{"compound": "cubic In2O3", "system": "N on the O site, charge +2, spin 1/2, about C1 symmetry, nucleus: In with 5 O at 2.14 to 2.19 Å and 1 N at 2.29 Å, 2.29 Å from the atom with the most spin", "method": "r2SCAN on HSE06 geometries", "remark": "the isotropic part lacks core polarization", "isotropic hyperfine coupling constant a_iso for ¹¹⁵In [MHz]": -122, "¹¹⁵In dipolar hyperfine coupling T (A∥ = A_iso + 2T) [MHz]": 2.04}